Calculated properties

Ca2NiO3Br in P4/nmm, No. 129 by r2SCAN+U+rVV10 => net magnetic moment μ 0.14 μB/atom
V2FePt6 in P-62m, No. 189 by DFT-r2SCAN => average net Bader charge per V atom 1.28 e, average net Bader charge per Fe atom 0.88 e, average net Bader charge per Pt atom -0.57 e